Computed values

Calculations on a free-standing 2D crystal of SnSb₂Te₄ (ε_biax = +1.6% in plane) with PBE yield an E_strain of 3.119 meV per atom and an average in-plane stress (tensile positive) of 1.480 N/m.
Calculations on Al₄Te₂SeS (Pm) ((100)-plane biaxial strain: -0.5%) with PBE yield an a-axis lattice constant of 6.193 Å, a unit-cell parameter b of 3.957 Å, a lattice constant c of 9.475 Å, a crystal density of 3.391 g/cc, an average nearest-neighbor distance ⟨dNN⟩ of 2.498 Å and a shortest Al nearest-neighbour distance of 2.346 Å.
With PBE, we obtain for LaTiNO₂ (Pmma) a volume per atom of 12.5 Å^3/atom.
Calculations on tin zinc sulfide (SnZn₃S₄) (Pm) with SevenNet-l3i5 (machine-learned potential) (remark: doubtful: it includes the strain energy of another functional's geometry) yield an E_f of -0.57 eV atom⁻¹.
Calculations on Hg₄S₃Se (P3m1) with revPBE+D3 yield a volume per atom of 26.3 Å^3/atom.
Calculations on In3P2As (Cm) (-3% biaxial strain in the (001) plane, other dimensions held) with HSE06@PBE yield a computed band gap of 1.19 eV.
Calculations on potassium gadolinium aluminum arsenide (K₃Gd₃AlAs₄) (P6₃mc) with PBE+U yield an E_f of -0.67 eV atom⁻¹.
With PBEsol, we obtain for Ti2N2O (Cmc21) (-1% uniaxial strain along [100]) a volume per atom of 16.2 Å^3/atom.